Computed values

Within r2SCAN+U, F6 Fe4 O1 in P42/nmc (remark: without LO-TO splitting) is found to have a highest zone-center phonon frequency of 504 cm-1.

Within r2SCAN meta-GGA, B1 La3 O9 W1 in P63 is found to have a largest Pockels coefficient of 3.00 pm/V, a largest n3r of 26.4 pm/V and a largest n3r over the permittivity along the field of 1.10 pm/V.

Cu2InGaTe4 in I-42m was studied in r2SCAN + spin-orbit coupling (remark: The undoped crystal's own electrons and holes change the coefficient by 10 μV/K or more up to 10¹⁸ per cm³ at 300 K, up to 10¹⁹ at 600 K and up to 10²⁰ at 900 K, and the second set's often at heavier doping and lower temperature too. Those values, of which some even have their sign reversed, hang on the gap, and on giving electrons and holes the same relaxation time. r2SCAN usually makes a gap too narrow. HSE06 gives these bands a gap of 0.62 eV), where its undoped carriers of each sign (300 K) equals 4.4e+17 per cm³, its undoped carriers of each sign (600 K) equals 5e+18 per cm³ and its undoped carriers of each sign (900 K) equals 1.6e+19 per cm³.

Al1 S5 Sr2 Y1 in Cmc21 (at 600 K) was studied in r2SCAN meta-GGA, where its frequency below which heat is carried in 100 nm grains (50%) equals 62 cm-1 and its frequency below which heat is carried in 100 nm grains (90%) equals 208 cm-1.